1. beta-PbF2 (111), reaction Pb* + 2 F* + SiH4(g) → Pb vacancy + PbHF(g) + SiH3F(g) at a top Pb atom (originally bonded to 7 F), 1.35 nm² supercell: r2SCAN+rVV10 (remark: this method missed its lab check on which materials etch; may include a rearrangement of the surface; the vacancy's form may be peculiar to r2SCAN+rVV10) overall reaction energy, normalized per atom removed 2.94 eV
2. GaF3(01-12) slab at its fivefold-coordinated site, reaction Ga* + 3 F* + en(g) → Ga vacancy + GaF3(en)(g) (en = ethylenediamine) at a top Ga atom (originally bonded to 5 F), 2.01 nm² supercell: HSE06-D3(BJ)//r2SCAN+rVV10 (remark: not checked against measurements) overall reaction energy, normalized per atom removed 2.22 eV
3. NiF2(110), reaction Ni* + 2 F* + SiI4(g) → Ni vacancy + NiFI(g) + SiFI3(g) at a top Ni atom (originally bonded to 5 F), 1.20 nm² cell: ωB97M-V//r2SCAN+rVV10 (remark: r2SCAN+rVV10 missed its lab check on which materials etch) overall reaction energy, normalized per atom removed 4.35 eV
4. fluorinated m-ZrO2(-111) with 18.0 F/nm², reaction Zr* + 4 F* + HI(g) → Zr vacancy + ZrF3I(g) + HF(g) at a top Zr atom (originally bonded to 6 F; already out on the surface, 6.4 Å from its lattice site), on a reconstructed surface, cell area 1.33 nm²: rev-vdW-DF2//r2SCAN+rVV10 (remark: r2SCAN+rVV10 missed its lab check on which materials etch; the surface has many rebuilt forms, and lower ones may exist; the surface is metastable, as it has a lower form) overall reaction energy, normalized per atom removed 2.38 eV
5. AlF3 (bulk) [R-3c], etch reaction AlF3(s) + iPrOH(g) → AlF2(OiPr)(g) + HF(g): ωB97M-V//r2SCAN+rVV10 (remark: only r2SCAN+rVV10 has a lab check's verdict) overall reaction energy, normalized per atom removed 3.70 eV
6. beta-ZrF4 (-111), reaction Zr* + 4 F* + SiH4(g) → Zr vacancy + ZrHF3(g) + SiH3F(g) at a top Zr atom (originally bonded to 6 F), 1.80 nm² supercell: rev-vdW-DF2//r2SCAN+rVV10 (remark: r2SCAN+rVV10 missed its lab check on which materials etch) overall reaction energy, normalized per atom removed 3.13 eV
7. bulk AgCl [Fm-3m], etch reaction AgCl(s) + CO(g) → AgCl(CO)(g): rev-vdW-DF2//r2SCAN+rVV10 (remark: only r2SCAN+rVV10 has a lab check's verdict) overall reaction energy, normalized per atom removed 0.66 eV
8. bulk LaF3 [P-3c1], etch reaction LaF3(s) + 2 Htfac(g) → LaF(tfac)2(g) + 2 HF(g) (tfac = trifluoroacetylacetonate): HSE06-D3(BJ)//r2SCAN+rVV10 (remark: only r2SCAN+rVV10 has a lab check's verdict) overall reaction energy, normalized per atom removed 3.56 eV
9. MgCl2 (bulk) [R-3m], etch reaction MgCl2(s) + 2 Hacnac(g) → Mg(acnac)2(g) + 2 HCl(g) (acnac = 4-iminopent-2-en-2-olate): ωB97M-V//r2SCAN+rVV10 (remark: only r2SCAN+rVV10 has a lab check's verdict) overall reaction energy, normalized per atom removed 2.16 eV
10. fluorinated α-Al2O3(0001), with 10.2 F per nm², reaction Al* + 3 F* + iPrOH(g) → Al vacancy + AlF2(OiPr)(g) + HF(g) at a top Al atom (originally bonded to 3 F and 3 O), in a rebuilt form of the surface, 1.37 nm² cell: RPBE//r2SCAN+rVV10 (remark: r2SCAN+rVV10 missed its lab check on which materials etch; the surface has many rebuilt forms, and lower ones may exist) overall reaction energy, normalized per atom removed 3.31 eV
11. MgF2 (bulk) [P42/mnm], etch reaction MgF2(s) + 2 NH3(g) → Mg(NH2)2(g) + 2 HF(g): RPBE//r2SCAN+rVV10 (remark: only r2SCAN+rVV10 has a lab check's verdict) overall reaction energy, normalized per atom removed 5.67 eV
12. HfF4(-111) surface, reaction Hf* + 4 F* + SiCl4(g) → Hf vacancy + HfF3Cl(g) + SiFCl3(g) at a top Hf atom (originally bonded to 6 F), 1.78 nm² supercell: ωB97M-V//r2SCAN+rVV10 (remark: r2SCAN+rVV10 missed its lab check on which materials etch) overall reaction energy, normalized per atom removed 2.61 eV
13. CuCl (bulk) [F-43m], etch reaction CuCl(s) + TMEDA(g) → CuCl(TMEDA)(g) (TMEDA = tetramethylethylenediamine): RPBE//r2SCAN+rVV10 (remark: only r2SCAN+rVV10 has a lab check's verdict) overall reaction energy, normalized per atom removed -0.19 eV
14. bulk CuO [P21/c], etch reaction CuO(s) + 2 HCl(g) + NH3(g) → CuCl2(NH3)(g) + H2O(g): rev-vdW-DF2//r2SCAN+rVV10 (remark: only r2SCAN+rVV10 has a lab check's verdict; r2SCAN+rVV10 distorts this crystal's cell) overall reaction energy, normalized per atom removed -0.77 eV
15. CoCl2 (bulk) [R-3m], etch reaction CoCl2(s) + H2O(g) → CoCl(OH)(g) + HCl(g): ωB97M-V//r2SCAN+rVV10 (remark: only r2SCAN+rVV10 has a lab check's verdict) overall reaction energy, normalized per atom removed 3.21 eV
16. BaF2(111) surface, reaction Ba* + 2 F* + 2 pyridine(g) → Ba vacancy + BaF2(py)2(g) (py = pyridine) at a top Ba atom (originally bonded to 7 F), 1.48 nm² supercell: RPBE//r2SCAN+rVV10 (remark: not checked against measurements) overall reaction energy, normalized per atom removed 3.59 eV